Calculated properties

| Formula | Case | Theory | Remark | ¹¹⁵In NQCC (C_Q) [MHz] |
|---|---|---|---|---|
| InGaZnO4 (amorphous) | In atom (bonded to 5 O; to 6 O without the defect; 2.52 Å from the defect) at an O vacancy holding two H (charge +2; as one H on metal and a hydroxyl; the missing O was bonded to 2 In, 1 Ga and 1 Zn; nearest metals Ga at 2.0 Å, In at 2.2 Å, Zn at 2.5 Å, In at 2.5 Å and Zn at 3.2 Å) | HSE06 on r2SCAN geometries | such values missed their lab check, which had only other elements; a learned potential made the glass | 259 |